Simulation summary

ordered GeSe0.25S0.75 (P-1), point defect Cu_Ge, at the 2i position of the ordered alloy, a site surrounded by 2 S and 1 Se atoms at 2.48 Å on average by DD-RSH-CAM (remark: this method missed its lab check) → most positive stable charge state 0.00 e, lower limit of the stable charge states -1 e
Zn2SnO4 (P4_122), point defect Ir_Sn by r²SCAN with HSE06 band edges → most positive stable charge state 2 e, lower limit of the stable charge states -1 e
MgAl2O4 spinel (Fd-3m), interstitial Zn by DD-RSH-CAM (remark: a lower state may be missing; this method missed its lab check) → most positive stable charge state 2 e, lower limit of the stable charge states -2 e
ordered Mg0.75Cd0.25Te (P-43m), point defect Ag_i, alloy with ordered site occupancies by hybrid DFT (HSE06) (remark: a lower state may be missing; this method missed its lab check) → most positive stable charge state 1 e